Task: estimate the ωB97M-V//ωB97X-D3(BJ) result for the gas-phase ion-pair formation e⁻ + GeFBr2 → GeFBr⁺ + Br⁻ + e⁻ (remark: not checked against measurements).
Answer: thermochemical threshold energy at 0 K 8.32 eV

Q: What does CCSD(T)//ωB97X-D3(BJ) give for the gas-phase dissociative ionization e⁻ + SeCl(OEt) → Se(OEt) + Cl⁺ + 2 e⁻ (remark: not checked against measurements)?
A: The thermochemical threshold energy at 0 K is 15.53 eV.

Q: What does PBE0-D3(BJ)//ωB97X-D3(BJ) give for the gas-phase dissociative ionization e⁻ + SiH2Et → SiH2 + C2H5⁺ + 2 e⁻ (remark: not checked against measurements)?
A: The thermochemical threshold energy at 0 K is 10.89 eV.

Q: What does CCSD(T)//ωB97X-D3(BJ) give for the gas-phase ion-pair formation e⁻ + MoCl(NMe2) → MoCl⁺ + NMe2⁻ + e⁻ (remark: not checked against measurements)?
A: The thermochemical threshold energy at 0 K is 10.79 eV.

Q: What does ωB97M-V//ωB97X-D3(BJ) give for the gas-phase dissociative electron attachment e⁻ + Sb(vinyl)Cl2 → Sb(vinyl)Cl⁻ + Cl (remark: not checked against measurements)?
A: The thermochemical threshold energy at 0 K is 1.75 eV.

Q: What does r²SCAN-D4//ωB97X-D3(BJ) give for the gas-phase dissociative electron attachment e⁻ + ZnEt(tBu) → Zn(tBu) + C2H5⁻ (remark: not checked against measurements)?
A: The thermochemical threshold energy at 0 K is 2.85 eV.

Task: estimate the PBE0-D3(BJ)//ωB97X-D3(BJ) result for the gas-phase dissociative ionization e⁻ + V(NMe2)2 → V(NMe2)⁺ + NMe2 + 2 e⁻ (remark: not checked against measurements).
Answer: thermochemical threshold energy at 0 K 9.24 eV

Task: estimate the r²SCAN-D4//ωB97X-D3(BJ) result for the gas-phase DEA reaction MoO(OH)2 + e⁻ → Mo(OH)2 + O⁻ (remark: not checked against measurements; a ground state's spin is unsure).
Answer: thermochemical threshold energy at 0 K 5.34 eV

Q: What does B2GP-PLYP-D3(BJ)//ωB97X-D3(BJ) give for neutral loss of SiH3 on electron ionization of gaseous Al(SiH3)Cl (products: AlCl⁺ + SiH3 + 2 e⁻) (remark: not checked against measurements)?
A: The thermochemical threshold energy at 0 K is 10.17 eV.

Q: What does CCSD(T)//ωB97X-D3(BJ) give for the gas-phase dissociative electron attachment e⁻ + GaMe3 → GaMe2⁻ + CH3 (remark: not checked against measurements)?
A: The thermochemical threshold energy at 0 K is 2.22 eV.

Task: estimate the r²SCAN-D4//ωB97X-D3(BJ) result for the gas-phase dissociative ionization e⁻ + BH(OH) → BH⁺ + OH + 2 e⁻ (remark: not checked against measurements).
Answer: thermochemical threshold energy at 0 K 15.33 eV

Q: What does r²SCAN-D4//ωB97X-D3(BJ) give for the gas-phase ion-pair formation e⁻ + IrCp(CO)(NCMe) → IrCp(CO)⁻ + MeCN⁺ + e⁻ (NCMe: acetonitrile) (remark: not checked against measurements)?
A: The thermochemical threshold energy at 0 K is 11.75 eV.

Q: What does CCSD(T)//ωB97X-D3(BJ) give for the gas-phase dissociative electron attachment e⁻ + SiH2(tBu) → SiH(tBu) + H⁻ (remark: not checked against measurements)?
A: The thermochemical threshold energy at 0 K is 2.18 eV.

Task: estimate the CCSD(T)//ωB97X-D3(BJ) result for loss of a neutral Rh atom on electron ionization of gaseous Rh(SiH3) to leave SiH3⁺ and 2 free electrons (remark: not checked against measurements; a ground state's spin is unsure; an atom's spin-orbit lowering may be too small).
Answer: thermochemical threshold energy at 0 K 10.94 eV

Task: estimate the B2GP-PLYP-D3(BJ)//ωB97X-D3(BJ) result for the gas-phase DEA reaction ZrH2F2 + e⁻ → ZrH2F + F⁻ (remark: not checked against measurements).
Answer: thermochemical threshold energy at 0 K 3.56 eV

Q: What does PBE0-D3(BJ)//ωB97X-D3(BJ) give for the gas-phase ion-pair formation e⁻ + aniline → Ph⁺ + NH2⁻ + e⁻ (remark: not checked against measurements)?
A: The thermochemical threshold energy at 0 K is 12.11 eV.

Task: estimate the CCSD(T)//ωB97X-D3(BJ) result for dissociative electron capture by gaseous SiHFClBr to give SiHFBr⁻ and atomic chlorine (remark: not checked against measurements).
Answer: thermochemical threshold energy at 0 K 2.61 eV

Task: estimate the ωB97M-V//ωB97X-D3(BJ) result for the gas-phase dissociative ionization e⁻ + MoCp(CO) → MoCp⁺ + CO + 2 e⁻ (remark: not checked against measurements; a ground state's spin is unsure).
Answer: thermochemical threshold energy at 0 K 7.79 eV

Task: estimate the B2GP-PLYP-D3(BJ)//ωB97X-D3(BJ) result for neutral loss of PH3 on electron ionization of gaseous SiH2(PH3) (products: SiH2⁺ + PH3 + 2 e⁻) (remark: not checked against measurements).
Answer: thermochemical threshold energy at 0 K 9.93 eV

Q: What does B2GP-PLYP-D3(BJ)//ωB97X-D3(BJ) give for the gas-phase dissociative electron attachment e⁻ + MoO2Et → MoO2⁻ + C2H5 (remark: not checked against measurements)?
A: The thermochemical threshold energy at 0 K is 1.26 eV.

Task: estimate the r²SCAN-D4//ωB97X-D3(BJ) result for the gas-phase dissociative electron attachment e⁻ + GaCl2(OPh) → GaCl(OPh) + Cl⁻ (remark: not checked against measurements).
Answer: thermochemical threshold energy at 0 K 0.51 eV

Q: What does ωB97M-V//ωB97X-D3(BJ) give for the gas-phase dissociative ionization e⁻ + SnMeCl3 → SnMeCl2 + Cl⁺ + 2 e⁻ (remark: not checked against measurements)?
A: The thermochemical threshold energy at 0 K is 16.77 eV.

Q: What does B2GP-PLYP-D3(BJ)//ωB97X-D3(BJ) give for electron-attachment-induced H2O loss from gas-phase Co(CO)2(NO)(OH2) giving Co(CO)2(NO)⁻ (remark: not checked against measurements)?
A: The thermochemical threshold energy at 0 K is -1.11 eV.

Q: What does B2GP-PLYP-D3(BJ)//ωB97X-D3(BJ) give for the DEA reaction of an isolated Mo(OH) molecule yielding Mo⁻ and neutral OH (remark: not checked against measurements)?
A: The thermochemical threshold energy at 0 K is 3.08 eV.

Q: What does PBE0-D3(BJ)//ωB97X-D3(BJ) give for the gas-phase dissociative electron attachment e⁻ + Zr(NH2)(NMe2)2 → Zr(NH2)(NMe2)⁻ + NMe2 (remark: not checked against measurements)?
A: The thermochemical threshold energy at 0 K is 3.49 eV.

Task: estimate the r²SCAN-D4//ωB97X-D3(BJ) result for the gas-phase dissociative ionization e⁻ + ZnEt2(NMe3) → ZnEt2 + NMe3⁺ + 2 e⁻ (remark: not checked against measurements).
Answer: thermochemical threshold energy at 0 K 7.92 eV

Task: estimate the r²SCAN-D4//ωB97X-D3(BJ) result for the gas-phase dissociative electron attachment e⁻ + MoO2Cl(OtBu) → MoOCl(OtBu) + O⁻ (remark: not checked against measurements).
Answer: thermochemical threshold energy at 0 K 5.18 eV

Task: estimate the r²SCAN-D4//ωB97X-D3(BJ) result for the electron-impact fragmentation of SnH2Cl2 gas into the cation SnHCl2⁺ and the atomic anion H⁻ (remark: not checked against measurements).
Answer: thermochemical threshold energy at 0 K 10.53 eV

Q: What does ωB97M-V//ωB97X-D3(BJ) give for the gas-phase dissociative electron attachment e⁻ + Si(OMe)(OEt) → Si(OEt)⁻ + OCH3 (remark: not checked against measurements)?
A: The thermochemical threshold energy at 0 K is 4.44 eV.

Task: estimate the CCSD(T)//ωB97X-D3(BJ) result for the gas-phase ion-pair formation e⁻ + OsMe → Os⁺ + CH3⁻ + e⁻ (remark: not checked against measurements).
Answer: thermochemical threshold energy at 0 K 10.65 eV

Q: What does ωB97M-V//ωB97X-D3(BJ) give for the gas-phase dissociative electron attachment e⁻ + BCl3(NCMe) → BCl2(NCMe)⁻ + Cl (NCMe: acetonitrile) (remark: not checked against measurements)?
A: The thermochemical threshold energy at 0 K is 2.11 eV.

Q: What does CCSD(T)//ωB97X-D3(BJ) give for the gas-phase dissociative electron attachment e⁻ + Mg(OH)(OEt) → Mg(OH)⁻ + OEt (remark: not checked against measurements; a structure keeps a stray imaginary mode)?
A: The thermochemical threshold energy at 0 K is 3.00 eV.